Relaxed structures from a DFT study of S on Si's site next to Se on Si's site in Si (Fd-3m)

They can include metastable forms and reference structures, such as a clean host or a free molecule. Learned potentials proposed many of the starting structures, and made any amorphous part.

A periodic cell (SSeSi254, charge +2), relaxed in HSE06:
256
Lattice="-10.8781 10.8781 10.8781 10.8781 -10.8781 10.8781 10.8781 10.8781 -10.8781" pbc="T T T"
Si 10.878 10.874 -10.871
Si 9.516 9.515 -9.515
Si 8.16 10.875 -8.155
Si 6.804 9.519 -6.792
Si 12.232 9.515 -6.802
Si 6.801 14.953 -6.799
Si 8.164 8.158 -5.432
Si 13.592 8.156 -5.447
Si 5.448 10.879 -5.431
Si 10.878 10.875 -5.439
Si 6.802 6.8 -4.078
Si 12.238 6.797 -4.084
Si 4.082 9.522 -4.077
Si 9.528 9.52 -4.069
Si 6.81 12.239 -4.068
Si 4.085 4.115 -4.043
Si 13.59 5.404 -2.755
Si 5.435 2.721 -2.717
Si 8.158 5.438 -2.72
Si 2.715 5.462 -2.697
Si 5.44 8.16 -2.72
Si 10.888 8.153 -2.708
Si 2.722 10.882 -2.721
Si 8.175 10.877 -2.701
Si 5.44 13.605 -2.725
Si 4.083 1.362 -1.352
Si 6.802 4.08 -1.359
Si 12.238 4.075 -1.362
Si 17.691 4.054 -1.374
Si 15.007 6.726 -1.432
Si 9.518 6.801 -1.357
Si 1.366 9.523 -1.359
Si 6.798 9.521 -1.359
Si 4.079 12.245 -1.365
Si 4.076 17.677 -1.359
Si 1.357 20.393 -1.352
Si 20.393 1.353 -1.348
Si 1.367 4.082 -1.348
Si 4.084 6.812 -1.347
Si 13.613 8.042 -0.116
Si 5.442 0.002 0.004
Si 16.31 -0.001 0.007
Si 2.723 2.719 0.007
Si 8.164 2.727 -0.001
Si 13.592 2.712 -0.003
Si 19.039 2.709 0.008
Si 0.01 5.436 0.008
Si 5.44 5.439 0.001
Si 16.331 5.398 -0.014
Si 10.888 5.451 -0.006
Si 2.72 8.165 0.007
Si 8.151 8.156 -0.003
Si 0.008 10.883 -0.003
Si 5.435 10.88 -0.003
Si 2.719 13.606 -0.009
Si 2.717 19.033 0.004
Si 4.076 -1.357 1.359
Si 9.516 -1.356 1.356
Si 14.954 -1.36 1.362
Si 1.366 1.354 1.361
Si 6.804 1.367 1.36
Si 12.232 1.356 1.357
Si 17.676 1.353 1.364
Si -1.338 4.058 1.357
Si 4.083 4.081 1.363
Si 9.528 4.089 1.361
Si 14.962 4.061 1.355
Si 1.366 6.799 1.364
Si 6.798 6.799 1.363
Si 12.264 6.805 1.371
Si -1.342 9.513 1.355
Si 4.08 9.521 1.362
Si 9.495 9.523 1.364
Si 1.363 12.243 1.357
Si 6.791 12.241 1.356
Si 4.075 14.959 1.356
Si 1.352 17.672 1.36
Si 5.432 -2.713 2.719
Si 10.878 -2.712 2.715
Si 16.32 -2.716 2.722
Si 2.721 -0.002 2.721
Si 8.16 0.004 2.717
Si 13.599 0.002 2.718
Si 0.012 2.707 2.725
Si 5.448 2.728 2.72
Si 10.878 2.719 2.717
Si 16.32 2.712 2.725
Si -2.685 5.404 2.727
Si 2.722 5.438 2.724
Si 13.603 5.419 2.714
Si 8.175 5.458 2.719
Si 0.008 8.156 2.725
Si 5.435 8.155 2.722
Si 10.9 8.202 2.7
Si -2.7 10.873 2.714
Si 2.718 10.876 2.718
Si 8.141 10.885 2.726
Si 0 13.598 2.717
Si 5.432 13.597 2.716
Si 2.715 16.316 2.717
Si -0.009 19.028 2.72
Si 9.515 -4.068 4.072
Si 14.961 -4.071 4.082
Si 6.798 -1.355 4.073
Si 12.244 -1.358 4.073
Si -1.36 1.359 4.081
Si 4.082 1.365 4.076
Si 9.518 1.362 4.078
Si 14.96 1.356 4.085
Si 1.361 4.079 4.081
Si 6.81 4.091 4.08
Si 12.236 4.074 4.081
Si -1.356 6.797 4.079
Si 4.079 6.794 4.087
Si 9.542 6.823 4.084
Si 14.945 6.805 4.053
Si 1.363 9.515 4.085
Si 6.791 9.515 4.082
Si -1.355 12.239 4.081
Si 4.077 12.232 4.073
Si 9.478 12.253 4.095
Si 1.358 14.957 4.078
Si 6.787 14.961 4.072
Si -1.372 17.666 4.08
Si 4.075 17.677 4.073
Si 12.148 9.579 4.169
Si 16.313 -5.436 5.44
Si 8.161 -2.711 5.429
Si 13.601 -2.712 5.439
Si 5.442 0.005 5.431
Si 10.89 0.005 5.427
Si -2.717 2.718 5.445
Si 2.722 2.719 5.439
Si 8.161 2.725 5.437
Si 13.6 2.719 5.439
Si 0.002 5.436 5.445
Si 5.44 5.433 5.446
Si 10.883 5.444 5.434
Si 2.719 8.15 5.447
Si -2.732 8.153 5.429
Si 8.155 8.162 5.44
Si 0 10.875 5.439
Si 5.432 10.874 5.439
Si -2.724 13.593 5.434
Si 2.714 13.585 5.427
Si -0.006 16.314 5.437
Si 5.431 16.314 5.429
Si 10.863 -5.413 5.454
Si 10.806 10.925 5.511
Si 8.132 13.612 5.454
Si 9.516 -6.797 6.801
Si 6.813 -4.094 6.773
Si 12.245 -4.068 6.802
Si 4.084 -1.365 6.781
Si 9.54 -1.362 6.777
Si 1.358 1.361 6.794
Si 6.801 1.359 6.795
Si 12.239 1.362 6.799
Si -1.359 4.078 6.803
Si 4.077 4.069 6.809
Si 9.519 4.084 6.798
Si 14.955 4.089 6.789
Si -4.082 6.801 6.799
Si 1.359 6.788 6.811
Si 6.798 6.796 6.8
Si 12.233 6.823 6.775
Si -6.804 9.523 6.822
Si -1.37 9.52 6.789
Si 4.076 9.515 6.801
Si 9.482 9.513 6.835
Si -4.104 12.242 6.775
Si 1.358 12.237 6.799
Si 6.787 12.231 6.802
Si 4.081 14.936 6.777
Si -1.364 14.956 6.798
Si 5.453 -2.734 8.117
Si 2.725 -0.006 8.139
Si 8.193 0.007 8.124
Si 13.598 5.458 8.142
Si -2.739 10.877 8.142
Si 10.863 -8.144 8.185
Si 8.16 -5.441 8.157
Si 10.888 -2.711 8.156
Si 0.005 2.715 8.163
Si 5.444 2.709 8.17
Si 10.88 2.725 8.156
Si -2.719 5.438 8.158
Si 2.72 5.423 8.177
Si 8.159 5.439 8.158
Si -5.437 8.156 8.166
Si -0.008 8.158 8.153
Si 5.438 8.158 8.158
Si 10.877 8.162 8.162
Si -8.165 10.885 8.176
Si 2.715 10.875 8.157
Si 8.136 10.882 8.181
Si -0.006 13.596 8.156
Si 5.431 13.587 8.156
Si 6.871 -1.41 9.446
Si 9.544 -4.094 9.504
Si 1.386 -1.348 9.525
Si 4.067 1.333 9.525
Si -1.336 1.364 9.543
Si 9.522 1.359 9.516
Si -4.08 4.08 9.515
Si 1.355 4.056 9.543
Si 6.796 4.079 9.521
Si 12.237 4.091 9.507
Si -1.361 6.8 9.515
Si 4.076 6.8 9.519
Si 9.517 6.796 9.519
Si -4.08 9.521 9.519
Si 1.352 9.519 9.513
Si 6.786 9.514 9.531
Si -1.372 12.239 9.507
Si 4.075 12.231 9.519
Si 5.555 -0.016 10.762
Si 8.2 -2.734 10.864
Si 0.022 -0.019 10.921
Si -2.723 2.721 10.882
Si 2.739 2.697 10.921
Si 8.147 2.709 10.873
Si -5.44 5.439 10.877
Si -0.002 5.442 10.882
Si 5.441 5.446 10.875
Si 10.87 5.433 10.877
Si -2.719 8.16 10.877
Si 2.717 8.162 10.875
Si 8.159 8.158 10.879
Si -0.009 10.879 10.869
Se 4.226 -1.508 12.09
Si 6.871 -4.151 12.188
Si 6.792 1.333 12.25
Si -1.396 4.115 12.232
Si 4.075 4.102 12.242
Si 9.508 4.069 12.24
Si -4.092 6.812 12.233
Si 1.357 6.807 12.234
Si 6.798 6.8 12.241
Si 1.271 1.449 12.299
Si 5.555 -2.836 13.582
Si 5.396 2.697 13.578
Si -0.072 2.792 13.645
Si 8.139 5.423 13.597
Si -2.742 5.462 13.602
Si 2.713 5.456 13.604
S 2.419 0.3 13.898
Si 6.792 -1.348 14.931
Si 4.017 1.449 15.046
Si 1.344 4.119 14.973
Si 6.774 4.056 14.962
Si 5.444 -5.428 16.307
Si 2.739 -2.677 16.295
Si 5.396 -0.019 16.295
Si 2.672 2.792 16.389
Si 1.344 1.375 17.717

A periodic cell (SSeSi254, charge +2), relaxed in DD-r2SCAN (8.5% exact exchange):
256
Lattice="-10.8755 10.8755 10.8755 10.8755 -10.8755 10.8755 10.8755 10.8755 -10.8755" pbc="T T T"
Si 10.875 10.872 -10.868
Si 9.514 9.513 -9.513
Si 8.158 10.873 -8.153
Si 6.802 9.516 -6.79
Si 12.229 9.513 -6.801
Si 6.799 14.949 -6.798
Si 8.162 8.156 -5.43
Si 13.589 8.154 -5.445
Si 5.446 10.876 -5.429
Si 10.875 10.873 -5.438
Si 6.8 6.798 -4.077
Si 12.235 6.795 -4.083
Si 4.081 9.519 -4.076
Si 9.526 9.518 -4.068
Si 6.808 12.236 -4.067
Si 4.084 4.115 -4.042
Si 13.587 5.403 -2.754
Si 5.434 2.72 -2.716
Si 8.156 5.437 -2.719
Si 2.714 5.46 -2.696
Si 5.438 8.158 -2.719
Si 10.885 8.151 -2.708
Si 2.721 10.879 -2.72
Si 8.172 10.874 -2.7
Si 5.438 13.602 -2.724
Si 4.081 1.362 -1.352
Si 6.8 4.079 -1.358
Si 12.235 4.074 -1.362
Si 17.686 4.053 -1.373
Si 15.002 6.726 -1.43
Si 9.515 6.799 -1.357
Si 1.365 9.52 -1.359
Si 6.796 9.519 -1.359
Si 4.078 12.242 -1.364
Si 4.075 17.673 -1.358
Si 1.356 20.388 -1.352
Si 20.388 1.353 -1.348
Si 1.366 4.081 -1.348
Si 4.083 6.81 -1.346
Si 13.607 8.041 -0.116
Si 5.441 0.002 0.004
Si 16.306 -0.001 0.007
Si 2.722 2.719 0.007
Si 8.162 2.726 -0.001
Si 13.589 2.711 -0.003
Si 19.035 2.709 0.008
Si 0.01 5.435 0.008
Si 5.438 5.437 0.001
Si 10.885 5.449 -0.006
Si 16.327 5.397 -0.014
Si 2.719 8.163 0.007
Si 8.149 8.154 -0.002
Si 0.007 10.88 -0.003
Si 5.434 10.878 -0.003
Si 2.718 13.603 -0.009
Si 2.716 19.029 0.004
Si 4.075 -1.357 1.359
Si 9.514 -1.356 1.356
Si 14.951 -1.36 1.362
Si 1.365 1.353 1.361
Si 6.802 1.366 1.36
Si 12.229 1.356 1.357
Si 17.672 1.353 1.364
Si -1.338 4.057 1.357
Si 4.081 4.08 1.363
Si 9.526 4.088 1.361
Si 14.959 4.06 1.354
Si 1.365 6.798 1.364
Si 6.796 6.798 1.362
Si 12.261 6.803 1.371
Si -1.342 9.511 1.354
Si 4.079 9.519 1.362
Si 9.493 9.521 1.364
Si 1.363 12.24 1.357
Si 6.789 12.238 1.356
Si 4.075 14.956 1.356
Si 1.352 17.668 1.36
Si 5.431 -2.712 2.718
Si 10.875 -2.712 2.715
Si 16.316 -2.715 2.721
Si 2.72 -0.002 2.721
Si 8.158 0.004 2.716
Si 13.596 0.001 2.717
Si 0.012 2.707 2.724
Si 5.446 2.727 2.72
Si 10.875 2.719 2.716
Si 16.316 2.711 2.724
Si -2.684 5.403 2.726
Si 2.721 5.436 2.723
Si 13.6 5.418 2.713
Si 8.172 5.456 2.718
Si 0.007 8.154 2.724
Si 5.434 8.153 2.721
Si 10.898 8.199 2.7
Si -2.7 10.87 2.713
Si 2.717 10.874 2.717
Si 8.139 10.882 2.725
Si 0 13.594 2.716
Si 5.43 13.594 2.715
Si 2.715 16.312 2.716
Si -0.009 19.023 2.719
Si 9.513 -4.067 4.072
Si 14.957 -4.071 4.081
Si 6.796 -1.355 4.072
Si 12.241 -1.358 4.072
Si -1.36 1.358 4.08
Si 4.081 1.365 4.075
Si 9.516 1.361 4.077
Si 14.957 1.356 4.084
Si 1.36 4.078 4.08
Si 6.808 4.09 4.079
Si 12.233 4.073 4.08
Si -1.355 6.795 4.078
Si 4.078 6.792 4.085
Si 9.539 6.821 4.083
Si 14.942 6.803 4.052
Si 1.363 9.513 4.084
Si 6.789 9.513 4.081
Si -1.355 12.236 4.08
Si 4.076 12.229 4.072
Si 9.477 12.25 4.093
Si 1.357 14.954 4.077
Si 6.786 14.957 4.072
Si -1.371 17.662 4.079
Si 4.074 17.673 4.072
Si 12.145 9.574 4.168
Si 16.309 -5.435 5.439
Si 8.159 -2.711 5.428
Si 13.598 -2.712 5.438
Si 5.44 0.005 5.43
Si 10.887 0.005 5.426
Si -2.716 2.717 5.444
Si 2.721 2.719 5.438
Si 8.159 2.725 5.436
Si 13.597 2.719 5.438
Si 0.002 5.435 5.444
Si 5.438 5.432 5.445
Si 10.88 5.442 5.433
Si 2.718 8.148 5.446
Si -2.73 8.151 5.428
Si 8.153 8.16 5.439
Si 0 10.873 5.438
Si 5.43 10.872 5.438
Si -2.724 13.589 5.433
Si 2.713 13.582 5.426
Si -0.006 16.31 5.436
Si 5.43 16.31 5.428
Si 10.861 -5.413 5.452
Si 10.804 10.921 5.509
Si 8.131 13.608 5.452
Si 9.514 -6.795 6.799
Si 6.811 -4.092 6.772
Si 12.241 -4.067 6.8
Si 4.083 -1.365 6.779
Si 9.537 -1.362 6.776
Si 1.358 1.361 6.792
Si 6.799 1.359 6.793
Si 12.236 1.361 6.797
Si -1.358 4.077 6.802
Si 4.076 4.068 6.807
Si 9.517 4.082 6.796
Si 14.952 4.088 6.787
Si -4.081 6.799 6.798
Si 1.358 6.786 6.809
Si 6.796 6.794 6.798
Si 12.23 6.821 6.774
Si -6.802 9.521 6.82
Si -1.37 9.518 6.787
Si 4.075 9.513 6.799
Si 9.479 9.51 6.834
Si -4.103 12.239 6.774
Si 1.357 12.234 6.797
Si 6.786 12.228 6.8
Si 4.08 14.932 6.776
Si -1.364 14.952 6.796
Si 5.451 -2.733 8.116
Si 2.724 -0.006 8.137
Si 8.191 0.007 8.122
Si 13.595 5.456 8.141
Si -2.738 10.874 8.141
Si 10.861 -8.143 8.182
Si 8.158 -5.439 8.155
Si 10.885 -2.711 8.154
Si 0.005 2.714 8.161
Si 5.443 2.709 8.168
Si 10.877 2.725 8.154
Si -2.719 5.437 8.157
Si 2.72 5.422 8.175
Si 8.157 5.438 8.156
Si -5.436 8.154 8.164
Si -0.008 8.156 8.151
Si 5.436 8.156 8.156
Si 10.874 8.16 8.16
Si -8.163 10.882 8.174
Si 2.715 10.872 8.155
Si 8.134 10.88 8.179
Si -0.006 13.592 8.154
Si 5.43 13.584 8.154
Si 6.868 -1.408 9.445
Si 9.541 -4.092 9.502
Si 1.385 -1.348 9.522
Si 4.067 1.333 9.522
Si -1.337 1.364 9.54
Si 9.52 1.359 9.514
Si -4.08 4.079 9.513
Si 1.355 4.055 9.54
Si 6.795 4.079 9.519
Si 12.234 4.09 9.505
Si -1.361 6.798 9.513
Si 4.075 6.798 9.517
Si 9.515 6.794 9.517
Si -4.079 9.519 9.517
Si 1.352 9.516 9.511
Si 6.784 9.511 9.529
Si -1.371 12.236 9.505
Si 4.074 12.229 9.517
Si 5.554 -0.013 10.76
Si 8.197 -2.733 10.862
Si 0.022 -0.019 10.918
Si -2.722 2.72 10.879
Si 2.738 2.696 10.918
Si 8.145 2.709 10.87
Si -5.439 5.437 10.875
Si -0.002 5.441 10.879
Si 5.44 5.445 10.873
Si 10.868 5.432 10.875
Si -2.719 8.158 10.875
Si 2.716 8.16 10.872
Si 8.157 8.156 10.877
Si -0.009 10.876 10.867
Se 4.224 -1.505 12.089
Si 6.868 -4.149 12.187
Si 6.791 1.333 12.246
Si -1.396 4.115 12.229
Si 4.073 4.101 12.24
Si 9.506 4.068 12.237
Si -4.092 6.81 12.23
Si 1.356 6.805 12.232
Si 6.796 6.798 12.238
Si 1.27 1.449 12.293
Si 5.554 -2.835 13.581
Si 5.395 2.696 13.575
Si -0.072 2.79 13.64
Si 8.138 5.422 13.594
Si -2.742 5.46 13.599
Si 2.712 5.455 13.601
S 2.413 0.305 13.9
Si 6.791 -1.348 14.928
Si 4.02 1.449 15.043
Si 1.344 4.117 14.969
Si 6.773 4.055 14.958
Si 5.443 -5.427 16.304
Si 2.738 -2.676 16.291
Si 5.395 -0.019 16.291
Si 2.674 2.79 16.385
Si 1.344 1.374 17.712

A periodic cell (SSeSi254, charge +2), relaxed in r2SCAN:
256
Lattice="-10.8885 10.8885 10.8885 10.8885 -10.8885 10.8885 10.8885 10.8885 -10.8885" pbc="T T T"
Si 10.888 10.884 -10.882
Si 9.525 9.524 -9.524
Si 8.167 10.885 -8.162
Si 6.81 9.528 -6.798
Si 12.244 9.524 -6.809
Si 6.807 14.967 -6.806
Si 13.605 8.163 -5.452
Si 8.172 8.165 -5.437
Si 5.453 10.889 -5.436
Si 10.888 10.886 -5.444
Si 6.808 6.806 -4.082
Si 12.25 6.803 -4.088
Si 4.086 9.531 -4.081
Si 9.537 9.529 -4.073
Si 6.816 12.25 -4.072
Si 4.088 4.12 -4.046
Si 13.603 5.409 -2.757
Si 5.44 2.724 -2.719
Si 8.166 5.443 -2.723
Si 2.717 5.467 -2.699
Si 5.445 8.167 -2.722
Si 10.898 8.16 -2.711
Si 2.725 10.892 -2.723
Si 8.182 10.887 -2.704
Si 5.445 13.618 -2.728
Si 4.086 1.364 -1.353
Si 6.808 4.084 -1.36
Si 12.25 4.078 -1.363
Si 17.707 4.058 -1.375
Si 15.02 6.734 -1.432
Si 9.527 6.807 -1.359
Si 1.367 9.532 -1.361
Si 6.804 9.53 -1.36
Si 4.083 12.256 -1.366
Si 4.08 17.694 -1.36
Si 1.358 20.412 -1.353
Si 20.412 1.354 -1.35
Si 1.367 4.086 -1.35
Si 4.087 6.818 -1.348
Si 13.622 8.049 -0.117
Si 5.447 0.002 0.004
Si 16.326 -0.001 0.007
Si 2.726 2.722 0.007
Si 8.172 2.729 -0.001
Si 13.605 2.714 -0.003
Si 19.057 2.712 0.008
Si 0.01 5.441 0.008
Si 5.445 5.444 0.001
Si 16.346 5.404 -0.014
Si 10.898 5.455 -0.006
Si 2.723 8.173 0.007
Si 8.159 8.164 -0.002
Si 0.007 10.893 -0.003
Si 5.44 10.891 -0.003
Si 2.721 13.619 -0.009
Si 2.72 19.051 0.004
Si 4.08 -1.358 1.361
Si 9.525 -1.358 1.358
Si 14.969 -1.362 1.364
Si 1.367 1.355 1.363
Si 6.81 1.368 1.361
Si 12.244 1.358 1.358
Si 17.693 1.355 1.365
Si -1.34 4.062 1.359
Si 4.086 4.085 1.365
Si 9.537 4.093 1.363
Si 14.976 4.065 1.356
Si 1.367 6.806 1.365
Si 6.804 6.806 1.364
Si 12.275 6.811 1.372
Si -1.343 9.522 1.356
Si 4.083 9.53 1.364
Si 9.505 9.532 1.366
Si 1.364 12.255 1.358
Si 6.797 12.252 1.358
Si 4.079 14.973 1.358
Si 1.354 17.689 1.361
Si 5.437 -2.715 2.721
Si 10.888 -2.715 2.718
Si 16.336 -2.718 2.724
Si 2.724 -0.002 2.724
Si 8.167 0.004 2.719
Si 13.612 0.001 2.72
Si 0.012 2.71 2.727
Si 5.453 2.73 2.723
Si 10.888 2.722 2.719
Si 16.335 2.714 2.727
Si -2.688 5.41 2.73
Si 2.725 5.443 2.726
Si 13.616 5.425 2.716
Si 8.182 5.463 2.721
Si 0.007 8.163 2.727
Si 5.44 8.163 2.724
Si 10.911 8.208 2.703
Si -2.703 10.883 2.716
Si 2.72 10.887 2.72
Si 8.149 10.895 2.729
Si 0 13.61 2.719
Si 5.437 13.61 2.718
Si 2.718 16.331 2.719
Si -0.009 19.046 2.723
Si 9.524 -4.072 4.077
Si 14.975 -4.076 4.086
Si 6.805 -1.357 4.077
Si 12.255 -1.36 4.077
Si -1.361 1.36 4.085
Si 4.086 1.366 4.08
Si 9.527 1.363 4.082
Si 14.974 1.358 4.088
Si 1.362 4.083 4.085
Si 6.816 4.095 4.084
Si 12.248 4.078 4.084
Si -1.357 6.803 4.083
Si 4.083 6.8 4.09
Si 9.55 6.829 4.088
Si 14.96 6.811 4.057
Si 1.364 9.524 4.088
Si 6.797 9.524 4.086
Si 4.081 12.243 4.077
Si -1.356 12.251 4.084
Si 9.489 12.264 4.098
Si 1.359 14.971 4.082
Si 6.794 14.975 4.077
Si -1.373 17.683 4.084
Si 4.079 17.694 4.077
Si 12.159 9.584 4.174
Si 16.329 -5.441 5.446
Si 8.169 -2.714 5.434
Si 13.614 -2.715 5.444
Si 5.447 0.005 5.437
Si 10.9 0.005 5.432
Si 2.724 2.722 5.444
Si 8.169 2.728 5.442
Si 13.613 2.722 5.444
Si 10.893 5.448 5.439
Si -2.733 8.16 5.435
Si 8.163 8.17 5.446
Si 0 10.886 5.444
Si 5.437 10.884 5.444
Si -2.727 13.606 5.439
Si 2.717 13.598 5.432
Si -0.006 16.33 5.442
Si 5.436 16.33 5.434
Si 10.874 -5.419 5.458
Si -2.719 2.72 5.45
Si 0.002 5.441 5.45
Si 5.445 5.439 5.451
Si 2.721 8.157 5.453
Si 10.816 10.933 5.516
Si 8.141 13.624 5.458
Si 9.525 -6.804 6.807
Si 6.819 -4.097 6.781
Si 12.256 -4.072 6.809
Si 4.088 -1.366 6.787
Si 9.548 -1.364 6.784
Si 1.36 1.362 6.8
Si 6.807 1.36 6.801
Si 12.25 1.363 6.805
Si -1.36 4.082 6.809
Si 4.081 4.073 6.815
Si 9.528 4.087 6.804
Si 14.969 4.093 6.796
Si -4.086 6.807 6.806
Si 1.36 6.794 6.817
Si 6.804 6.802 6.806
Si 12.244 6.829 6.782
Si -6.81 9.532 6.827
Si -1.371 9.529 6.796
Si 4.079 9.524 6.807
Si 9.49 9.522 6.842
Si 1.359 12.248 6.805
Si 6.794 12.243 6.809
Si -4.107 12.254 6.782
Si -1.365 14.97 6.804
Si 4.085 14.95 6.784
Si 5.458 -2.736 8.126
Si 2.728 -0.006 8.147
Si 8.201 0.007 8.132
Si 10.874 -8.152 8.192
Si 8.168 -5.446 8.165
Si 10.898 -2.714 8.164
Si 0.005 2.717 8.171
Si 5.45 2.713 8.177
Si 10.89 2.728 8.163
Si -2.722 5.443 8.167
Si 2.723 5.428 8.185
Si 8.167 5.444 8.166
Si 13.611 5.463 8.151
Si -5.442 8.164 8.173
Si -0.007 8.165 8.161
Si 5.443 8.165 8.166
Si 10.887 8.17 8.169
Si -8.173 10.895 8.183
Si -2.741 10.887 8.151
Si 2.718 10.885 8.165
Si 8.143 10.893 8.189
Si -0.006 13.608 8.163
Si 5.436 13.6 8.164
Si 9.552 -4.097 9.514
Si 1.387 -1.35 9.533
Si 6.876 -1.41 9.457
Si 4.072 1.335 9.533
Si 9.532 1.36 9.525
Si -4.085 4.084 9.524
Si 6.803 4.084 9.53
Si 12.248 4.095 9.517
Si -1.362 6.806 9.524
Si 4.08 6.806 9.528
Si 9.526 6.802 9.528
Si -4.084 9.53 9.528
Si 1.354 9.528 9.523
Si 6.792 9.523 9.541
Si 4.078 12.243 9.528
Si -1.373 12.25 9.517
Si -1.338 1.366 9.551
Si 1.356 4.06 9.551
Si 5.561 -0.012 10.772
Si 8.206 -2.736 10.875
Si 0.022 -0.019 10.93
Si -2.725 2.723 10.892
Si 2.741 2.699 10.93
Si 8.155 2.713 10.882
Si -5.446 5.444 10.888
Si -0.002 5.447 10.892
Si 10.881 5.439 10.888
Si 5.446 5.451 10.886
Si -2.722 8.167 10.888
Si 2.72 8.17 10.885
Si 8.166 8.165 10.89
Si -0.009 10.889 10.88
Se 4.224 -1.503 12.108
Si 6.876 -4.154 12.201
Si -1.398 4.12 12.244
Si -4.097 6.818 12.245
Si 1.358 6.813 12.246
Si 6.799 1.335 12.26
Si 1.27 1.452 12.306
Si 4.078 4.105 12.254
Si 9.517 4.073 12.251
Si 6.804 6.806 12.252
Si 5.561 -2.839 13.599
Si 5.402 2.699 13.591
Si 8.148 5.428 13.61
Si -2.745 5.467 13.615
Si 2.715 5.461 13.617
Si -0.072 2.794 13.655
S 2.415 0.307 13.917
Si 6.799 -1.35 14.946
Si 1.346 4.122 14.987
Si 6.781 4.06 14.977
Si 4.026 1.452 15.063
Si 5.45 -5.434 16.323
Si 2.741 -2.68 16.31
Si 5.402 -0.019 16.31
Si 2.677 2.794 16.405
Si 1.346 1.376 17.732
